Calculated properties

compound, space group, method, remark, ΔEf [eV per atom], observed
4H-zinc sulphide, -, DFT (LDA), -, -0.97, "ZnS (phase not stated): formation enthalpy = -206 kJ/mol, or -1.068 eV/atom (298 K)"
GaBNSb, Pmn21, WC, doubtful: it includes the strain energy of another functional's geometry, 0.03, -
Zr2SnO3, P-6m2, DFT-PBEsol, -, -2.21, -
tetragonal Pb₂ZrRuO₆, "P4mm, No. 99", DFT-PBE, -, -1.71, -
tetragonal Ag₃In₂Sn, "P4/mmm, No. 123", MACE-MPA-0 (machine-learned potential), -, 0.02, -
1T-iridium ditelluride, -, r2SCAN+rVV10, doubtful: it includes the strain energy of another functional's geometry, -0.31, -
trigonal Cr₂MnP₃, "P3̄m1, No. 164", SevenNet-0 (machine-learned potential), doubtful: it relaxed to a cell whose proportions differ from the given one's by over 8%, -0.57, -
LiRu2Tl, I4/mmm, DFT-PBEsol, doubtful: it includes the strain energy of another functional's geometry, 0.49, -
VGe2Sb, R3m, DFT-PBEsol, -, 0.16, -
tetragonal Sr₂ZrRuO₆, "I4/m, No. 87", DFT-PBEsol, doubtful, -2.64, -
HfNiGe2Si2, C2, DFT-PBE, -, -0.06, -
Ge2BiGaTe5, P3m1, PET-MAD-S 1.6 (machine-learned potential), doubtful: it includes the strain energy of another functional's geometry, -0.15, -